Simulation summary

Crystal; Symmetry; System; Functional; Peak τ-scaled power factor σS²/τ at 300 K [×10¹⁰ W/(m K² s)]; Peak τ-scaled power factor σS²/τ at 600 K [×10¹⁰ W/(m K² s)]; Peak τ-scaled power factor σS²/τ at 900 K [×10¹⁰ W/(m K² s)]
YZnF5; C2/c, monoclinic; conduction-band electrons; HSE06 with spin–orbit coupling; 3.2; 8.8; 16